compound; symmetry; theory; volume per atom [Å3/atom]
Gd2Co3Ga9; Cmcm; r2SCAN; 16